Computed values

MoBiF6 [R-3] by HSE06 => calculated band gap 3.48 eV